## Sc3Se2Br5 (No. 12)
HSE06 results
calculated band gap: 2.14 eV

## MnPdZnAl (No. 216)
r2SCAN results
calculated band gap: 0.00 eV

## Cu3TiO4 (C2/m)
r2SCAN results
calculated band gap: 0.79 eV
experiment: Cu3TiO4 (phase not stated): optical gap = 2.15 eV (powder, Tauc plot with exponent 1/2, UV-Vis DRS Tauc plot)

## Co4Pt (No. 194)
r2SCAN results
calculated band gap: 0.00 eV